Simulation summary

HSE06//r2SCAN+rVV10 run on rearranged form of bare β-Ga2O3(010), lateral cell area of 1.37 nm² finished: HOMO level of the slab's upper half relative to vacuum = -8.12 eV, conduction band edge of the slab's upper half on the absolute (vacuum) scale = -4.31 eV
HSE06//r2SCAN+rVV10 run on hydroxylated monoclinic ZrO2(-111), with 4.5 bridging OH per nm², after replacing 3.0 OH per nm² by F, 1.33 nm² cell finished: HOMO level of the slab's upper half relative to vacuum = -7.73 eV, conduction band edge of the slab's upper half on the absolute (vacuum) scale = -2.13 eV
HSE06//r2SCAN+rVV10 run on bixbyite-type In2O3(111) with 6.8 HF per nm² adsorbed on the clean surface, lateral cell area of 1.78 nm² (remark: a rebuilt layer, which a real surface needn't reach) finished: HOMO level of the slab's upper half relative to vacuum = -7.78 eV, conduction band edge of the slab's upper half on the absolute (vacuum) scale = -3.99 eV
HSE06//r2SCAN+rVV10 run on rearranged configuration of clean monoclinic HfO2(001) after HF adsorption at 2.8 molecules/nm², lateral cell area of 1.05 nm² (remark: a rebuilt layer, which a real surface needn't reach) finished: HOMO level of the slab's upper half relative to vacuum = -8.17 eV, conduction band edge of the slab's upper half on the absolute (vacuum) scale = -2.13 eV
HSE06//r2SCAN+rVV10 run on (101) surface of α-cristobalite SiO2 at an initial F coverage of 4.9 nm⁻², after substitution of 2 F for each of 1.2 O atoms per nm², lateral cell area of 1.63 nm² finished: HOMO level of the slab's upper half relative to vacuum = -10.41 eV, conduction band edge of the slab's upper half on the absolute (vacuum) scale = -2.10 eV
r2SCAN+rVV10 run on (10-10) face of beta-Si3N4, initially pristine, after chlorine adsorption to a coverage of 6.0 atoms per nm², lateral cell area of 1.32 nm² (remark: a rebuilt layer, which a real surface needn't reach) finished: HOMO level of the slab's upper half relative to vacuum = -6.37 eV, conduction band edge of the slab's upper half on the absolute (vacuum) scale = -3.23 eV
HSE06//r2SCAN+rVV10 run on initially bare AlN(10-10), after adsorbing 6.5 F per nm², 0.93 nm² cell (remark: a rebuilt layer, which a real surface needn't reach) finished: HOMO level of the slab's upper half relative to vacuum = -6.80 eV, conduction band edge of the slab's upper half on the absolute (vacuum) scale = -3.17 eV
HSE06//r2SCAN+rVV10 run on initially bare MgO(100) surface at HF coverage of 5.7 nm⁻², lateral cell area of 1.41 nm² (remark: a rebuilt layer, which a real surface needn't reach) finished: HOMO level of the slab's upper half relative to vacuum = -5.84 eV, conduction band edge of the slab's upper half on the absolute (vacuum) scale = -0.85 eV
HSE06//r2SCAN+rVV10 run on initially bare Si0.5Ge0.5(100), with buckled dimers (p(2×2)), after adsorbing 0.8 HCl per nm², lateral cell area of 1.23 nm² (remark: one random arrangement of the alloy; r2SCAN+rVV10 missed its lab check on level shifts) finished: HOMO level of the slab's upper half relative to vacuum = -5.51 eV, conduction band edge of the slab's upper half on the absolute (vacuum) scale = -4.64 eV
r2SCAN+rVV10 run on rearranged OH-terminated amorphous InGaZnO4 with 6.9 OH/nm² replaced by Br, lateral cell area of 1.16 nm² (remark: a rebuilt layer, which a real surface needn't reach; one patch of a glass that a learned potential made) finished: HOMO level of the slab's upper half relative to vacuum = -7.18 eV, conduction band edge of the slab's upper half on the absolute (vacuum) scale = -5.39 eV
HSE06//r2SCAN+rVV10 run on hydroxylated α-phase Al2O3(0001) with 15.3 bridging OH per nm², after replacing 10.2 OH per nm² with F, lateral cell area of 1.37 nm² finished: HOMO level of the slab's upper half relative to vacuum = -9.15 eV, conduction band edge of the slab's upper half on the absolute (vacuum) scale = -0.85 eV
HSE06//r2SCAN+rVV10 run on hydroxylated rutile SnO2(110), with 4.7 terminal OH and 4.7 bridging OH per nm², after replacing 2.3 OH per nm² by F, lateral cell area of 1.29 nm² (remark: sensitive to the slab's thickness) finished: HOMO level of the slab's upper half relative to vacuum = -8.89 eV, conduction band edge of the slab's upper half on the absolute (vacuum) scale = -5.57 eV